Calculated properties

crystal & space group & theory & remark & ΔE (vs. P41212 phase) [meV/atom] \\
\hline
CO₂ & P3₁21, #152 & GGA-PBE & - & 93.52 \\
β-SnF₂ & P2₁2₁2₁, #19 & GGA-PBE & - & -0.20 \\
high quartz (SiO₂) & - & r2SCAN meta-GGA & doubtful: it includes the strain energy of another functional's geometry & 5.11 \\
β-quartz GeO2 & P6222 & GGA-PBE & doubtful: it includes the strain energy of another functional's geometry & 55.91 \\